DFT results

GeNiTa [Pnma] by OFR2 → magnetic moment 0.00 μB per atom
AgPt3Sn4 [Cmce] by r2SCAN → magnetic moment 0.00 μB per atom
KRu8Sn4Sr2Ta3Ti [P4/mmm] by r2SCAN+rVV10 → bulk modulus B 54 GPa
Ba3Sb3Sc (100) surface [Cmce] by r2SCAN+rVV10 → surface energy 0.44 J/m2